Simulation summary

Mo2CGe (R3m)
functional: SevenNet-0 (machine-learned potential)
volume: 13.4 Å³ per atom